thenardite (Na2SO4) by DD-r2SCANH => energy by which the lowest direct gap exceeds the band gap with the DD-r2SCANH functional 0.03 eV